Simulation summary

## Sn3CuAu2 intermetallic [R-3c]
DFT (PBEsol) results
min. optical phonon freq. at Γ (imag. as negative): 44.82 1/cm

## strontium aluminum titanium oxide (SrAl2TiO6) [R32]
SevenNet-l3i5 (machine-learned potential) results
remark: without LO-TO splitting
highest optical phonon frequency at Γ: 806 1/cm

## Ga2B3N3P2 [I-4m2]
DFT (PBEsol) results
unit-cell edge length a: 2.889 Å
length of lattice vector c: 23.97 Å
ρ_calc: 4.578 g/cm3
⟨d_NN⟩: 1.779 Å
minimum first-shell coordination distance d_min of B: 1.659 Å
d_max from B to its first coordination shell: 1.870 Å

## CaGeP2O8 [C2/c]
HSE06 hybrid DFT results
strong optical absorption onset E_onset at 10 μm⁻¹: 7.405 eV
reflectance R at λ = 589 nm: 6.743 %
refractive index at 589 nm: 1.702
imaginary part of the refractive index at 589 nm: 0.000
refractive index at 193 nm: 1.916
imaginary part of the refractive index at 193 nm: 0.000